{"formula": "CuAl2", "sg": "I4/mcm", "case": "S randomly substituted for Al, 11.9 defects per 100 lattice sites, i.e. 18% of the Al sublattice", "xc": "r²SCAN on PBEsol geometries", "remark": "the lattice partly rebuilt itself on relaxing", "density of states at the Fermi level [states/(eV atom)]": 0.26}